First-principles data

The vacancy–vacancy complex (v<sub>Ga</sub>–v<sub>O</sub>) in β-Ga<sub>2</sub>O<sub>3</sub> (charge -1, on the Ga site with 4 O at 1.84 to 1.87 Å, the Ga site with 4 O at 1.84 to 1.87 Å, the O site with 3 Ga at 1.84 to 1.94 Å and the Ga site with 4 O at 1.84 to 1.87 Å, atom: Ga with 6 O at 1.88 to 2.19 Å, part of the defect) was studied in PBEsol ΔSCF on r2SCAN geometries (remark: such values missed their lab check, which had only other elements), where its Ga 2p core-level binding energy shift relative to the average over Ga sites in the perfect crystal equals -0.92 eV.
A Ga atom (neighbours O at 1.82, 1.85, 1.85 and 1.88 Å; nearest metal Zn at 2.82 Å) in InGaZnO<sub>4</sub> in the amorphous phase (quenched, defect-free, sample ID 6) was studied in r2SCAN ΔSCF (remark: not checked against measurements; a learned potential made the glass), where its Ga 2p core-level shift (CLS) from the mean Ga binding energy in the pristine film equals 0.21 eV.
Within LAK ΔSCF on r2SCAN geometries, a Ga atom (with a share of the trapped electrons; neighbours O at 1.93, 1.94 and 1.95 Å; nearest metal Zn at 2.51 Å; 1.57 Å from the defect) at an O vacancy (charge 0; the missing O was bonded to 2 Ga and 1 Zn; nearest metals Zn at 1.6 Å, Ga at 1.6 Å, Ga at 2.7 Å, Zn at 3.7 Å and Ga at 3.7 Å) in gallium zinc oxide (amorphous, 1 Ga per 1 Zn) (remark: not checked against measurements; a learned potential made the glass) is found to have a Ga 2p core-level shift (CLS) from the mean Ga binding energy in the pristine film of -0.50 eV.
Within HSE06 ΔSCF on r2SCAN geometries, a Ga atom (with a share of the trapped electrons; neighbours O at 1.90, 1.92 and 1.97 Å; nearest metal Ga at 2.80 Å; 1.55 Å from the defect) at an O vacancy (charge 0; the missing O was bonded to 2 In and 2 Ga; nearest metals Ga at 1.5 Å, Ga at 1.7 Å, In at 2.3 Å, In at 2.4 Å and Ga at 3.4 Å) in amorphous In-Ga-Zn oxide (In:Ga:Zn = 4:1:1) (remark: not checked against measurements; a learned potential made the glass; the structure isn't a minimum in HSE06) is found to have a Ga 2p core-level shift (CLS) from the mean Ga binding energy in the pristine film of -0.23 eV.
The arsenic–arsenic complex (As<sub>N</sub>–As<sub>N</sub>) in GaN (charge +2, atom: Ga with 2 N at 1.85 Å, 2 As at 2.33 Å and 1 Ga at 2.70 Å, 2.3 Å from the defect) was studied in PBEsol ΔSCF on r2SCAN geometries (remark: such values missed their lab check, which had only other elements), where its ΔE<sub>B</sub>(Ga 2p) relative to the perfect crystal equals 1.21 eV.
A Ga atom (with a share of the trapped electrons; neighbours O at 1.84, 1.90 and 1.92 Å; nearest metal In at 2.67 Å; 1.55 Å from the defect) at an O vacancy holding one H (charge -1; as H on metal; the missing O was bonded to 2 In and 1 Ga; nearest metals Ga at 1.6 Å, In at 1.9 Å, In at 2.3 Å, In at 3.2 Å and Zn at 3.3 Å) in amorphous In-Ga-Zn-O (In:Ga:Zn = 1:2:1) was studied in LAK ΔSCF on r2SCAN geometries (remark: not checked against measurements; a learned potential made the glass; metals trap two of the electrons, and in HSE06 such forms are almost never as stable as charge +1; without the cell's charged background, about 0.2 eV higher per unit of positive charge), where its Ga 2p core-level shift (CLS) from the mean Ga binding energy in the pristine film equals -0.40 eV.
N on As's site next to interstitial H in zinc-blende GaAs (F-43m) (charge +1, atom: Ga with 1 N at 2.07 Å and 3 As at 2.44 to 2.51 Å, 2.1 Å from the defect) was studied in r2SCAN ΔSCF (remark: such values missed their lab check, which had only other elements; one k-point can split like atoms by about 0.3 eV), where its ΔE<sub>B</sub>(Ga 2p) relative to the perfect crystal equals 0.52 eV, its Ga 2p initial-state CLS vs. defect-free bulk equals 0.37 eV and its final-state relaxation contribution to the Ga 2p BE shift from the perfect-lattice value equals 0.15 eV.
Within LAK ΔSCF on r2SCAN geometries, a Ga atom (with a share of the trapped electrons; neighbours O at 1.87, 1.94 and 2.11 Å; nearest metal Zn at 2.33 Å; 1.09 Å from the defect) at an O vacancy holding one H (charge -1; as H on metal; the missing O was bonded to 2 In and 1 Zn; nearest metals Ga at 1.1 Å, Zn at 1.8 Å, Zn at 2.0 Å, In at 3.3 Å and Zn at 3.4 Å) in amorphous In-Ga-Zn-O (In:Ga:Zn = 3:1:1) (remark: not checked against measurements; a learned potential made the glass; it may ionize in a larger cell; metals trap two of the electrons, and in HSE06 such forms are almost never as stable as charge +1; without the cell's charged background, about 0.2 eV higher per unit of positive charge) is found to have a Ga 2p core-level shift (CLS) from the mean Ga binding energy in the pristine film of -0.32 eV.
Within LAK ΔSCF on r2SCAN geometries, a Ga atom (with a share of the trapped electrons; neighbours O at 1.82, 1.91, 2.02 and 2.03 Å; nearest metal In at 2.85 Å; 1.67 Å from the defect) at an O vacancy (charge 0; the missing O was bonded to 1 In, 1 Ga and 2 Zn; nearest metals Ga at 1.7 Å, In at 1.8 Å, Zn at 1.9 Å, Zn at 2.8 Å and Zn at 2.9 Å) in amorphous In-Ga-Zn-O (In:Ga:Zn = 5:1:6) (remark: not checked against measurements; a learned potential made the glass) is found to have a Ga 2p core-level shift (CLS) from the mean Ga binding energy in the pristine film of -0.44 eV.
Within HSE06 ΔSCF on r2SCAN geometries, a Ga atom (with a share of the trapped electrons; neighbours O at 1.85, 1.96 and 1.98 Å; nearest metal Zn at 2.46 Å; 2.91 Å from the defect) at an O vacancy holding one H (charge -1; as H on metal; the missing O was bonded to 2 In and 1 Ga; nearest metals In at 1.9 Å, In at 2.1 Å, Ga at 2.9 Å, In at 3.1 Å and Ga at 3.2 Å) in amorphous In-Ga-Zn-O (In:Ga:Zn = 4:2:3) (remark: not checked against measurements; a learned potential made the glass; it may ionize in a larger cell; metals trap two of the electrons, and in HSE06 such forms are almost never as stable as charge +1; includes a lasting rearrangement of the glass; without the cell's charged background, about 0.2 eV higher per unit of positive charge) is found to have a Ga 2p core-level shift (CLS) from the mean Ga binding energy in the pristine film of -0.65 eV.
A Ga atom (neighbours O at 1.81, 1.82 and 1.91 Å; H at 1.57 Å; nearest metal Ga at 2.85 Å; 1.57 Å from the defect) at an O vacancy holding two H (charge 0; as two H on metals; the missing O was bonded to 1 In, 1 Ga and 2 Zn; nearest metals In at 1.9 Å, Ga at 2.0 Å, Zn at 2.1 Å, Zn at 2.2 Å and Zn at 3.6 Å) in amorphous In-Ga-Zn oxide (In:Ga:Zn = 2:1:1) was studied in r2SCAN ΔSCF (remark: not checked against measurements; a learned potential made the glass), where its Ga 2p core-level shift (CLS) from the mean Ga binding energy in the pristine film equals 0.00 eV.
A Ga atom (neighbours O at 1.80, 1.84, 1.85 and 1.88 Å; nearest metal In at 3.01 Å) in amorphous In-Ga-Zn-O (In:Ga:Zn = 1:3:2) (quenched, defect-free, sample ID 5) was studied in HSE06 ΔSCF on r2SCAN geometries (remark: not checked against measurements; a learned potential made the glass), where its Ga 2p core-level shift (CLS) from the mean Ga binding energy in the pristine film equals 0.06 eV.